Computed values

| crystal | space group | method | result |
|---|---|---|---|
| HfTiO4 | P1, No. 1 | r2SCAN shifted to the HSE06 gap | onset of direct absorption at 1 per μm 4.69 eV; calculated onset above band gap 0.06 eV; onset of direct absorption at 10 per μm 5.03 eV; direct absorption at 589 nm 0.00 per μm; efficiency of an ideal solar cell 0.5 μm thick by direct absorption 0.0 % |
| BaAg2GeTe3S | P1 | r2SCAN+rVV10 | gap slope with pressure -65.7 meV/GPa; calculated gap slope with log volume 1.87 eV; calculated least direct gap slope with log volume 1.87 eV; hydrostatic bulk modulus 28.4 GPa |